compound  symmetry  theory  remark  ΔE$_{f}$ [eV per atom]
hexagonal Zr-Rh-Ni-Ga compound Zr$_{3}$Rh$_{2}$NiGa$_{3}$  P-62m, #189  BEEF-vdW  -  -0.76
monoclinic Ni-Cu-Sn compound NiCu$_{2}$Sn$_{4}$  C2/m, #12  DFT-HSE06  -  -0.09
trigonal Al$_{3}$BN$_{2}$Sb$_{2}$  P3m1, #156  optB86b-vdW  -  -0.38
tetragonal Co-Al-Cu compound CoAlCu  I4mm, #107  DFT-HSE06  -  -0.03
orthorhombic Ir-Ni-Cu compound IrNiCu$_{2}$  Pmm2, #25  DFT-PBEsol  -  0.10
La2Ga3Ge  Pmm2  AM05  -  -0.77
V3Al  Pm-3n  AM05  -  -0.13
tetragonal Lu-Zr compound LuZr$_{4}$  I4/m, #87  rev-vdW-DF2  doubtful: it includes the strain energy of another functional's geometry  0.05
cubic Zr-Au-Ag compound Zr$_{6}$AuAg  Pm-3, #200  DFT (LDA)  -  -0.25
MgGeZn2O4  Pmm2  DFT (LDA)  -  -1.85
trigonal C$_{5}$HfSi$_{4}$  P3m1, #156  PBEsol+SOC  doubtful: it includes the strain energy of another functional's geometry  -0.14
ScSiTe3  P-31m  HSE06+D3(BJ)  -  -0.82
trigonal Hf-Ti-Zn compound HfTi$_{2}$Zn$_{3}$  P-3m1, #164  r²SCAN+D3(BJ)  -  -0.23
rhombohedral Al$_{2}$As$_{3}$In$_{3}$Sb$_{2}$  R3m, #160  r²SCAN+SOC  -  -0.34
hexagonal tungsten titanium carbide WTiC$_{2}$  P-6, #174  optB86b-vdW  -  -0.03
Ti2SSe3  P-1  r²SCAN+rVV10  -  -1.37
trigonal Co-Al compound Co$_{7}$Al$_{2}$  P-3m1, #164  DFT-HSE06  doubtful  -0.37
Sc4PtIr3  I4/mmm  PET-OMat-S (machine-learned potential)  -  -1.06
tetragonal AgAlGeS$_{4}$  I-4, #82  TM  -  -0.61
monoclinic AsBa$_{4}$ISe$_{2}$  P2/m, #10  rev-vdW-DF2  -  -1.85
hexagonal scandium gallium nitride Sc$_{3}$GaN  P6$_{3}$/mmc, #194  DFT-PBEsol  -  -1.12
orthorhombic Al$_{5}$AsPSb$_{3}$  Imm2, #44  PET-OMAD-S (machine-learned potential)  -  -0.23
LuH2I  R-3m  r²SCAN+D3(BJ)  -  -1.09
rhombohedral La-Hg-Ga compound La$_{4}$Hg$_{3}$Ga  R-3m, #166  DFT-PBEsol  -  -0.54